Computed values

When a free-standing 2D crystal of W4TeSe7 is calculated with DFT-HSE06 (remark: doubtful: it includes the strain energy of another functional's geometry), the enthalpy of mixing from the two-dimensional end members WTe2 and WSe2 of the same structure type is -3.157 meV atom⁻¹.